Calculated properties

BLYP run on K2NaRbAg2Bi2 in Pm, no. 6 finished: directionally averaged hole effective mass (harmonic mean) = 1.491 m0, alloy formation enthalpy from the Pm parent compounds K3RbAg2Bi2 and Na3RbAg2Bi2 = 2.470 meV per atom
TASK run on GaPOSe3 in P1, no. 1 (remark: doubtful) finished: directionally averaged hole effective mass (harmonic mean) = 1.317 m0
SCAN run on AlPbO3 in P-31m, no. 162 finished: directionally averaged hole effective mass (harmonic mean) = 0.148 m0
r2SCAN run on Pb3Hf2TiO9 in P3m1, no. 156 finished: directionally averaged hole effective mass (harmonic mean) = 0.751 m0
PBEsol run on Y2MoO6 in I-42m, no. 121 (remark: doubtful) finished: directionally averaged hole effective mass (harmonic mean) = 2.375 m0
WC run on Pb2SrS3 in P-3m1, no. 164 finished: directionally averaged hole effective mass (harmonic mean) = 0.263 m0
r2SCAN run on Sc2ZnHfO6 in R3, no. 146 finished: directionally averaged hole effective mass (harmonic mean) = 2.042 m0
r2SCAN+D3(BJ) run on MgAl2SnAs4 in I-42m finished: directionally averaged hole effective mass (harmonic mean) = 0.252 m0
rSCAN run on Pb4O2SBr2 in C2/m finished: directionally averaged hole effective mass (harmonic mean) = 1.454 m0
SCAN+rVV10 run on Al2Sn4O11 in P-1, no. 2 (remark: doubtful) finished: directionally averaged hole effective mass (harmonic mean) = 3.904 m0
r2SCAN+D3(BJ) run on ZrPbS3Se in Cmc21, no. 36 finished: directionally averaged hole effective mass (harmonic mean) = 0.536 m0, frequency of the highest optical mode at Γ in the computed cell = 530.1 cm^-1
r2SCAN run on Fr2AgScBr2Cl4 in I4/mmm, no. 139 finished: directionally averaged hole effective mass (harmonic mean) = 0.806 m0
r2SCAN+D3(BJ) run on RhAlI6 in C2 finished: directionally averaged hole effective mass (harmonic mean) = 1.423 m0
rev-vdW-DF2 run on Zn3SSeTe in Imm2 finished: directionally averaged hole effective mass (harmonic mean) = 0.209 m0
PBEsol run on NaGaSnO4 in I-4, no. 82 finished: directionally averaged hole effective mass (harmonic mean) = 1.176 m0, G_VRH = 18.04 GPa, modulus of elasticity (Hill average) = 47.00 GPa, c11 = 78.50 GPa, c12 = 31.98 GPa
LDA run on Mg3BeS2Se2 in R3m finished: directionally averaged hole effective mass (harmonic mean) = 0.569 m0, G_VRH = 16.68 GPa, modulus of elasticity (Hill average) = 45.79 GPa, c11 = 81.78 GPa, c12 = 45.99 GPa
r2SCAN+D3(BJ)-ATM run on MgCdHg2Se4 in Pm, no. 6 finished: directionally averaged hole effective mass (harmonic mean) = 0.216 m0
r2SCAN run on Mg2Sn2P3Sb in C2, no. 5 finished: directionally averaged hole effective mass (harmonic mean) = 0.250 m0, frequency of the highest optical mode at Γ in the computed cell = 350.2 cm^-1
r2SCAN-L run on ZnLuNO in Pmma, no. 51 finished: directionally averaged hole effective mass (harmonic mean) = 0.732 m0
PBEsol run on Ca2CdO3 in Immm finished: directionally averaged hole effective mass (harmonic mean) = 1.095 m0, G_VRH = 66.16 GPa, modulus of elasticity (Hill average) = 168.4 GPa, isotropic Poisson ratio (VRH) = 0.272, isotropic aggregate V_P = 6.493 km s⁻¹
r2SCAN run on CaIn2O4 in Fd-3m, no. 227 (remark: doubtful) finished: directionally averaged hole effective mass (harmonic mean) = 1.806 m0
r2SCAN run on NaSr2CsCl6 in R3, no. 146 (remark: doubtful) finished: directionally averaged hole effective mass (harmonic mean) = 3.450 m0
TPSS run on ScNbO4 in Pnc2, no. 30 (remark: doubtful) finished: directionally averaged hole effective mass (harmonic mean) = 2.892 m0
PBEsol run on BaHfS3 in Cmmm, no. 65 (remark: doubtful) finished: directionally averaged hole effective mass (harmonic mean) = 0.483 m0